Rb2Ce2HfS6 in C2/m by HSE06 → calculated least direct gap 2.84 eV